DFT results

A (110) film of Sc4RhGa3 (~9 Å thick, outermost Ga replaced by In) was studied in DFT-PBEsol, where its DOS within ~0.2 eV of E_F equals 0.786 states/eV per atom. a (010)-oriented Fe4Co4PtNi surface (No. 38) (7.2 Å slab) was studied in BLYP, where its DOS within ~0.2 eV of E_F equals 1.124 states/eV per atom, its spin polarisation near the Fermi level equals -66.58 % and its maximum local spin moment equals 2.945 μB. Within DFT-PBEsol, TiRhCu (No. 107) is found to have a DOS within ~0.2 eV of E_F of 0.491 states/eV per atom and a mean carrier speed at the Fermi energy of 2.862 10⁵ m/s. LaRu2Ge2 (No. 139) was studied in DFT (LDA), where its DOS within ~0.2 eV of E_F equals 0.452 states/eV per atom. a (001)-oriented NbCoAl surface (No. 62) (10.9 Å slab) was studied in DFT (r2SCAN), where its DOS within ~0.2 eV of E_F equals 0.702 states/eV per atom. a (010)-oriented FeIr3Zn2 surface (No. 65) (6.3 Å slab) was studied in DFT (r2SCAN), where its DOS within ~0.2 eV of E_F equals 0.683 states/eV per atom, its spin polarisation near the Fermi level equals -11.68 % and its maximum local spin moment equals 3.419 μB. Within r2SCAN+rVV10, a (111)-oriented Y2Ni6B surface (No. 225) (4.5 Å slab) is found to have a DOS within ~0.2 eV of E_F of 0.512 states/eV per atom. Within DFT (r2SCAN), the (010) surface of WAlO4 (P21/c) (9.0 Å film) is found to have a DOS within ~0.2 eV of E_F of 0.399 states/eV per atom.